First-principles data

When W<sub>4</sub>MoTa<sub>3</sub>B<sub>4</sub> [No. 38] is calculated with DFT (r2SCAN), the mean distance from Mo to its 15 nearest neighbours is 2.815 Å.